DFT results

We ran r2SCAN meta-GGA on a Ga atom (bonded to 4 O; 3.09 Å from the defect) at interstitial H (charge +1; as a hydroxyl; nearest metals Zn at 2.3 Å, Ga at 2.4 Å, Ga at 2.9 Å, Zn at 3.0 Å and Ga at 3.1 Å) in amorphous Ga-Zn oxide (Ga:Zn = 2:1) (remark: not checked against measurements; a learned potential made the glass; includes a lasting rearrangement of the glass; without the cell's charged background, about 0.2 eV higher per unit of positive charge; with the core hole its sign may differ) and found that its Ga 1s BE shift (initial state only) vs. mean Ga BE of the defect-free film is 0.54 eV and its initial-state Ga 1s core-level shift (CLS) from the same atom's binding energy in the pristine structure is 0.05 eV. We ran r2SCAN meta-GGA on a Ga atom (bonded to 4 O; 2.82 Å from the defect) at an O vacancy holding two H (charge 0; as two H on metals; the missing O was bonded to 2 Ga and 1 Zn; nearest metals Ga at 1.8 Å, Ga at 2.4 Å, Zn at 2.6 Å, Ga at 3.0 Å and Ga at 3.6 Å) in amorphous InGaZnO_x (In/Ga/Zn molar ratio 1/4/1) (remark: not checked against measurements; a learned potential made the glass; includes a lasting rearrangement of the glass; with the core hole its sign may differ) and found that its Ga 1s BE shift (initial state only) vs. mean Ga BE of the defect-free film is -0.20 eV and its initial-state Ga 1s core-level shift (CLS) from the same atom's binding energy in the pristine structure is -0.12 eV.